Simulation summary

HfTi2VO8 [P2]; PET-OMat-S (machine-learned potential); average volume per atom: 12.3 Å³ per atom
Ti6Fe16Ir7 [Fm-3m]; GGA-PBE; average volume per atom: 13.9 Å³ per atom
InBSb2 [P3m1], at 6 GPa; GGA-PBE; average volume per atom: 22.8 Å³ per atom
Pb2CaWO6 [Fm-3m]; PET-OMat-S (machine-learned potential); average volume per atom: 14.8 Å³ per atom
InCuO [Cmme]; MACE-MPA-0 (machine-learned potential); average volume per atom: 17.7 Å³ per atom
Ti4B3C [Pm], +1.6% biaxial strain in the (001) plane; PET-OMAD-S (machine-learned potential); average volume per atom: 10.2 Å³ per atom
CoRuSi2 [P4mm]; GGA-PBE; average volume per atom: 12.4 Å³ per atom
Ga4Te3Se [P3m1]; r2SCAN+D3(BJ); average volume per atom: 28.9 Å³ per atom